Simulation summary

wurtzite GaN (P63mc), S on N's site next to a vacancy of N, charge +1, spin 1/2, about C1 symmetry, nucleus: N with 4 Ga at 1.93 to 1.95 Å, 1.93 Å from the atom with the most spin by HSE06 hybrid DFT -> net p spin on the atom (in its PAW sphere) 0.039 electrons
m-ZrO2, point defect Cr_Zr, charge 0, spin 1, about C1 symmetry, nucleus: O with 1 Cr at 1.80 Å and 2 Zr at 2.15 to 2.20 Å, 1.8 Å from the atom with the most spin by HSE06 hybrid DFT -> net p spin on the atom (in its PAW sphere) -0.037 electrons
corundum (Al2O3), Ca_Al–Cu_i complex, charge +2, spin 1, about C1 symmetry, nucleus: O with 1 Cu at 1.92 Å and 4 Al at 1.95 to 2.11 Å, 1.92 Å from the atom with the most spin by HSE06 hybrid DFT -> net p spin on the atom (in its PAW sphere) 0.142 electrons
HfZrO4 (hafnium zirconium oxide) (Pc), Al_Zr–N_O complex, polar orthorhombic phase, Hf and Zr in alternate (001) planes, charge -1, spin 1/2, on the O site with 1 Hf and 2 Zr at a mean 2.11 Å, about C1 symmetry, nucleus: O with 2 Hf at 2.05 to 2.12 Å and 1 Zr at 2.16 Å, 2.88 Å from the atom with the most spin by HSE06 hybrid DFT -> net p spin on the atom (in its PAW sphere) 0.015 electrons
wurtzite AlN (P63mc), Ca_Al–Mg_Al complex, charge 0, spin 1, about Cs symmetry, nucleus: N with 3 Al at 1.92 to 1.94 Å and 1 Ca at 2.22 Å, with the most spin by HSE06 hybrid DFT (remark: the ground state is unsure) -> net p spin on the atom (in its PAW sphere) 0.492 electrons
hexagonal La2O3 (P-3m1), Hf_La–N_O complex, charge +1, spin 1/2, on the O site with 6 La at a mean 2.73 Å, about C1 symmetry, nucleus: O with 1 Hf at 2.12 Å and 3 La at 2.47 to 2.58 Å, 2.63 Å from the atom with the most spin by HSE06 hybrid DFT (remark: this charge is never the stable one) -> net p spin on the atom (in its PAW sphere) 0.065 electrons
monoclinic HfO2 (P21/c), Ti on Hf's site next to interstitial F, charge -2, spin 1/2, about C1 symmetry, nucleus: O with 1 Ti at 1.99 Å and 2 Hf at 2.01 to 2.02 Å, 1.99 Å from the atom with the most spin by HSE06 hybrid DFT -> net p spin on the atom (in its PAW sphere) -0.001 electrons
BN (F-43m), point defect Co_B, charge +1, spin 1/2, about Cs symmetry, nucleus: N with 3 B at 1.56 to 1.57 Å and 1 Co at 1.75 Å, 1.75 Å from the atom with the most spin, mean of 2 alike by HSE06 hybrid DFT -> net p spin on the atom (in its PAW sphere) -0.041 electrons